First-principles data

Calculations on Mg2MnCl6 in C2/m (spins alternating (110) planes) with r2SCAN+rVV10 yield a maximum spin magnetic moment on a single atom of 4.514 Bohr magnetons and an energy difference ΔE with respect to the ferromagnetically initialised state of -2.08 meV per Mn atom.